Computed values

We ran PBEsol on Sc<sub>4</sub>Zr<sub>4</sub>Pt<sub>7</sub>Cu (P4/mmm, #123) (wavelength: 633, thickness: 10) and found that its yellowness b* is 29, its chroma C* is 29, its share of sunlight that a flat surface absorbs is 37 %, its transmittance of daylight through a film 10 nm thick is 46 %, its width of the hyperbolic range of photon energy is 0.00 eV and its contrast of the reflectance between polarisations at 633 nm is 2 points.
When SrGa8 (I4/mmm) (wavelength: 800, thickness: 10) is calculated with PBEsol, the yellowness b* is -1, the chroma C* is 1, the share of sunlight that a flat surface absorbs is 20 %, the transmittance of daylight through a film 10 nm thick is 10 %, the width of the hyperbolic range of photon energy is 0.00 eV and the contrast of the reflectance between polarisations at 800 nm is 6 points.
When Zr<sub>2</sub>CuP<sub>2</sub> (P6<sub>3</sub>/mmc, #194) (wavelength: 633, thickness: 10) is calculated with PBEsol, the yellowness b* is 0.00, the chroma C* is 1, the share of sunlight that a flat surface absorbs is 43 %, the transmittance of daylight through a film 10 nm thick is 25 %, the width of the hyperbolic range of photon energy is 0.00 eV and the contrast of the reflectance between polarisations at 633 nm is 3 points.
We ran r2SCAN on SrPt2Ge2 (I4/mmm) (wavelength: 633, thickness: 10) and found that its yellowness b* is 15, its chroma C* is 15, its share of sunlight that a flat surface absorbs is 40 %, its transmittance of daylight through a film 10 nm thick is 45 %, its width of the hyperbolic range of photon energy is 0.00 eV and its contrast of the reflectance between polarisations at 633 nm is 20 points.